First-principles data

When the reactant complex of the gas-phase ligand exchange Hf(N(CH3)2)3Cp + Al(CH3)3 → Hf(N(CH3)2)2(CH3)Cp + Al(N(CH3)2)(CH3)2 (singlet) is calculated with ωB97X-D3(BJ), the r_Hf–N (bond cleaved in the reaction) is 2.22 angstrom, the Hf-N MBO (bond broken on reaction) is 0.58, the r_Al–C (bond cleaved in the reaction) is 1.99 angstrom, the Al-C MBO (bond broken on reaction) is 1.01, the hafnium–carbon distance for the bond that the reaction forms is 3.58 angstrom and the MBO of the Hf–C bond that forms in the reaction is 0.11.
We ran ωB97X-D3(BJ) on the gas-phase proton-transfer reaction Hf(NH2)F3 + NH3 → Hf(NH2)2F2 + HF and found that its interatomic distance R(Hf-N) of the newly created bond in the first product is 2.03 angstrom, its Mayer bond order between the newly bonded Hf and N atoms in the first product is 1.08, its Hirshfeld stockholder charge on the first product's hafnium atom is 0.90 e, its distance between the newly bonded H and F atoms in the second product is 0.93 angstrom and its Mayer bond index for the H-F bond formed in the second product is 0.97.